Computed values

Q: What does HSE06 hybrid DFT give for MgBeSn2P2As2 (space group P1) (+2% biaxial strain in the (001) plane)?
A: The calculated energy band gap is 1.40 eV.

Task: estimate the r2SCAN+rVV10 result for TiMoS3Se (space group Cm, no. 8) (on the lattice of TiZrS3Se).
Answer: average nearest-neighbor distance 2.432 Å and average distance from the Mo site to its 6 nearest neighbors 2.496 Å